r2SCAN shifted to the HSE06 gap gives AgGaP$_2$O$_7$ (space group P2$_1$/c) a threshold energy for direct absorption of 1 per micrometer of 5.90 eV, a calculated optical absorption onset relative to E$_g$ of 0.96 eV, a threshold energy for direct absorption of 10 per micrometer of 7.59 eV, an α at 589 nm (direct transitions only) of 0.00 per μm and an ideal solar conversion efficiency of a 0.5 micron thick PV cell without phonon-assisted absorption of 0.0 %.

r2SCAN+U shifted to the HSE06 gap gives FrGdMo$_2$O$_8$ (space group P2/c) a threshold energy for direct absorption of 1 per micrometer of 5.33 eV, a calculated optical absorption onset relative to E$_g$ of 0.26 eV, a threshold energy for direct absorption of 10 per micrometer of 5.51 eV, an α at 589 nm (direct transitions only) of 0.00 per μm and an ideal solar conversion efficiency of a 0.5 micron thick PV cell without phonon-assisted absorption of 0.0 %.

r2SCAN shifted to the HSE06 gap predicts that Bi$_2$ScGaO$_6$ (space group P2$_1$/c) has a threshold energy for direct absorption of 1 per micrometer of 4.08 eV, a calculated optical absorption onset relative to E$_g$ of 0.16 eV, a threshold energy for direct absorption of 10 per micrometer of 4.35 eV, an α at 589 nm (direct transitions only) of 0.00 per μm and an ideal solar conversion efficiency of a 0.5 micron thick PV cell without phonon-assisted absorption of 0.0 %.

r2SCAN+rVV10 shifted to the HSE06 gap gives C$_{10}$H$_8$N$_{14}$Zn (space group P-1) a threshold energy for direct absorption of 1 per micrometer of 3.91 eV, a calculated optical absorption onset relative to E$_g$ of 0.21 eV, a threshold energy for direct absorption of 10 per micrometer of 4.84 eV, an α at 589 nm (direct transitions only) of 0.00 per μm and an ideal solar conversion efficiency of a 0.5 micron thick PV cell without phonon-assisted absorption of 0.2 %.

r2SCAN+U+rVV10 shifted to the HSE06 gap gives MnGa$_2$I$_6$Cl$_2$ (space group C2/m) a threshold energy for direct absorption of 1 per micrometer of 3.36 eV, a calculated optical absorption onset relative to E$_g$ of 0.18 eV, a threshold energy for direct absorption of 10 per micrometer of 3.78 eV, an α at 589 nm (direct transitions only) of 0.00 per μm and an ideal solar conversion efficiency of a 0.5 micron thick PV cell without phonon-assisted absorption of 1.9 %.

r2SCAN+rVV10 shifted to the HSE06 gap predicts that C$_{26}$H$_{24}$N$_2$O$_{10}$S$_2$Zn (space group P-1) has a threshold energy for direct absorption of 1 per micrometer of 3.63 eV, a calculated optical absorption onset relative to E$_g$ of 0.08 eV, a threshold energy for direct absorption of 10 per micrometer of 3.86 eV, an α at 589 nm (direct transitions only) of 0.00 per μm and an ideal solar conversion efficiency of a 0.5 micron thick PV cell without phonon-assisted absorption of 0.8 %.

r2SCAN+rVV10 shifted to the HSE06 gap predicts that CuZnCl$_3$ (space group C2/m) has a threshold energy for direct absorption of 1 per micrometer of 3.62 eV, a calculated optical absorption onset relative to E$_g$ of 0.32 eV, a threshold energy for direct absorption of 10 per micrometer of 5.43 eV, an α at 589 nm (direct transitions only) of 0.00 per μm and an ideal solar conversion efficiency of a 0.5 micron thick PV cell without phonon-assisted absorption of 0.9 %.

r2SCAN shifted to the HSE06 gap+SOC predicts that Cs$_4$AtBr$_3$ (space group Cmmm) has a threshold energy for direct absorption of 1 per micrometer of 4.09 eV, a calculated optical absorption onset relative to E$_g$ of 0.18 eV, a threshold energy for direct absorption of 10 per micrometer of 4.98 eV, an α at 589 nm (direct transitions only) of 0.00 per μm and an ideal solar conversion efficiency of a 0.5 micron thick PV cell without phonon-assisted absorption of 0.0 %.

r2SCAN shifted to the HSE06 gap predicts that Rb3Er(PO4)2 (space group P-3m1) (remark: 4f levels left out) has a threshold energy for direct absorption of 1 per micrometer of 7.38 eV, a calculated optical absorption onset relative to E$_g$ of 0.83 eV, a threshold energy for direct absorption of 10 per micrometer of 7.83 eV, an α at 589 nm (direct transitions only) of 0.00 per μm and an ideal solar conversion efficiency of a 0.5 micron thick PV cell without phonon-assisted absorption of 0.0 %.

r2SCAN+rVV10 shifted to the HSE06 gap gives HoYSe$_2$Br$_2$ (space group Pmm2) (remark: 4f levels left out) a threshold energy for direct absorption of 1 per micrometer of 3.82 eV, a calculated optical absorption onset relative to E$_g$ of 0.63 eV, a threshold energy for direct absorption of 10 per micrometer of 3.92 eV, an α at 589 nm (direct transitions only) of 0.00 per μm and an ideal solar conversion efficiency of a 0.5 micron thick PV cell without phonon-assisted absorption of 0.4 %.

r2SCAN+rVV10 shifted to the HSE06 gap gives MoO2F2 (space group Cmcm) a threshold energy for direct absorption of 1 per micrometer of 5.56 eV, a calculated optical absorption onset relative to E$_g$ of 1.20 eV, a threshold energy for direct absorption of 10 per micrometer of 5.62 eV, an α at 589 nm (direct transitions only) of 0.00 per μm and an ideal solar conversion efficiency of a 0.5 micron thick PV cell without phonon-assisted absorption of 0.0 %.

r2SCAN+rVV10 shifted to the HSE06 gap predicts that Na2BaPbBr6 (space group R3) has a threshold energy for direct absorption of 1 per micrometer of 4.81 eV, a calculated optical absorption onset relative to E$_g$ of 0.12 eV, a threshold energy for direct absorption of 10 per micrometer of 4.97 eV, an α at 589 nm (direct transitions only) of 0.00 per μm and an ideal solar conversion efficiency of a 0.5 micron thick PV cell without phonon-assisted absorption of 0.0 %.

r2SCAN shifted to the HSE06 gap predicts that MgTa$_2$O$_6$ (space group P4$_2$/mnm) has a threshold energy for direct absorption of 1 per micrometer of 5.02 eV, a calculated optical absorption onset relative to E$_g$ of 0.58 eV, a threshold energy for direct absorption of 10 per micrometer of 5.07 eV, an α at 589 nm (direct transitions only) of 0.00 per μm and an ideal solar conversion efficiency of a 0.5 micron thick PV cell without phonon-assisted absorption of 0.0 %.

r2SCAN shifted to the HSE06 gap predicts that Sr2ZnO3 (space group Pnma) has a threshold energy for direct absorption of 1 per micrometer of 4.33 eV, a calculated optical absorption onset relative to E$_g$ of 0.03 eV, a threshold energy for direct absorption of 10 per micrometer of 5.16 eV, an α at 589 nm (direct transitions only) of 0.00 per μm and an ideal solar conversion efficiency of a 0.5 micron thick PV cell without phonon-assisted absorption of 0.0 %.

r2SCAN shifted to the HSE06 gap gives NaMgBO$_3$ (space group C2/c) a threshold energy for direct absorption of 1 per micrometer of 6.94 eV, a calculated optical absorption onset relative to E$_g$ of 1.28 eV, a threshold energy for direct absorption of 10 per micrometer of 8.06 eV, an α at 589 nm (direct transitions only) of 0.00 per μm and an ideal solar conversion efficiency of a 0.5 micron thick PV cell without phonon-assisted absorption of 0.0 %.

r2SCAN+rVV10 shifted to the HSE06 gap gives Rb$_3$TlI$_4$ (space group I4/mmm) a threshold energy for direct absorption of 1 per micrometer of 3.83 eV, a calculated optical absorption onset relative to E$_g$ of 0.02 eV, a threshold energy for direct absorption of 10 per micrometer of 4.05 eV, an α at 589 nm (direct transitions only) of 0.00 per μm and an ideal solar conversion efficiency of a 0.5 micron thick PV cell without phonon-assisted absorption of 0.2 %.

r2SCAN+rVV10 shifted to the HSE06 gap predicts that CsK$_2$InBr$_6$ (space group R3) has a threshold energy for direct absorption of 1 per micrometer of 4.24 eV, a calculated optical absorption onset relative to E$_g$ of 0.15 eV, a threshold energy for direct absorption of 10 per micrometer of 4.41 eV, an α at 589 nm (direct transitions only) of 0.00 per μm and an ideal solar conversion efficiency of a 0.5 micron thick PV cell without phonon-assisted absorption of 0.0 %.

r2SCAN shifted to the HSE06 gap gives KPuO$_3$Cl (space group P2$_1$/m) a threshold energy for direct absorption of 1 per micrometer of 2.85 eV, a calculated optical absorption onset relative to E$_g$ of 0.00 eV, a threshold energy for direct absorption of 10 per micrometer of 2.89 eV, an α at 589 nm (direct transitions only) of 0.00 per μm and an ideal solar conversion efficiency of a 0.5 micron thick PV cell without phonon-assisted absorption of 6.4 %.

r2SCAN shifted to the HSE06 gap predicts that BaSrLaBiO$_6$ (space group P222) has a threshold energy for direct absorption of 1 per micrometer of 3.97 eV, a calculated optical absorption onset relative to E$_g$ of 0.41 eV, a threshold energy for direct absorption of 10 per micrometer of 4.33 eV, an α at 589 nm (direct transitions only) of 0.00 per μm and an ideal solar conversion efficiency of a 0.5 micron thick PV cell without phonon-assisted absorption of 0.1 %.

r2SCAN shifted to the HSE06 gap predicts that Li$_7$H$_5$O (space group Cmcm) has a threshold energy for direct absorption of 1 per micrometer of 4.94 eV, a calculated optical absorption onset relative to E$_g$ of 0.26 eV, a threshold energy for direct absorption of 10 per micrometer of 5.03 eV, an α at 589 nm (direct transitions only) of 0.00 per μm and an ideal solar conversion efficiency of a 0.5 micron thick PV cell without phonon-assisted absorption of 0.0 %.

r2SCAN shifted to the HSE06 gap predicts that Pr2Cu2O5 (space group Pbam) (remark: 4f levels left out) has a threshold energy for direct absorption of 1 per micrometer of 3.34 eV, a calculated optical absorption onset relative to E$_g$ of 0.17 eV, a threshold energy for direct absorption of 10 per micrometer of 3.48 eV, an α at 589 nm (direct transitions only) of 0.00 per μm and an ideal solar conversion efficiency of a 0.5 micron thick PV cell without phonon-assisted absorption of 1.9 %.

r2SCAN+rVV10 shifted to the HSE06 gap gives Zn$_2$GeBr$_6$ (space group C2/c) a threshold energy for direct absorption of 1 per micrometer of 3.67 eV, a calculated optical absorption onset relative to E$_g$ of 0.08 eV, a threshold energy for direct absorption of 10 per micrometer of 3.90 eV, an α at 589 nm (direct transitions only) of 0.00 per μm and an ideal solar conversion efficiency of a 0.5 micron thick PV cell without phonon-assisted absorption of 0.7 %.

r2SCAN+rVV10 shifted to the HSE06 gap gives TlAg$_2$AsCl$_6$ (space group R3) a threshold energy for direct absorption of 1 per micrometer of 3.80 eV, a calculated optical absorption onset relative to E$_g$ of 0.12 eV, a threshold energy for direct absorption of 10 per micrometer of 4.14 eV, an α at 589 nm (direct transitions only) of 0.00 per μm and an ideal solar conversion efficiency of a 0.5 micron thick PV cell without phonon-assisted absorption of 0.3 %.

r2SCAN+rVV10 shifted to the HSE06 gap gives C$_{10}$H$_6$CaN$_4$O$_4$ (space group I4$_1$/amd) a threshold energy for direct absorption of 1 per micrometer of 4.83 eV, a calculated optical absorption onset relative to E$_g$ of 0.21 eV, a threshold energy for direct absorption of 10 per micrometer of 5.38 eV, an α at 589 nm (direct transitions only) of 0.00 per μm and an ideal solar conversion efficiency of a 0.5 micron thick PV cell without phonon-assisted absorption of 0.0 %.